DFT results

compound; system; method; remark; segregation energy at the most stable site, relative to a substitutional site in bulk NiAl (negative = favorable segregation) [eV]
Ni-site Co at the [1-10] symmetric tilt Σ3 (111) grain boundary in CsCl-type NiAl; one segregated atom for every 0.57 nm² of boundary; r²SCAN; not checked against measurements; -0.06